Compound; Space group; Theory; Formation energy [eV per atom]
tetragonal V₄AlSn; P4/mmm; r2SCAN; -0.18
monoclinic AgCdInS₃; Cm; r2SCAN+rVV10; -0.61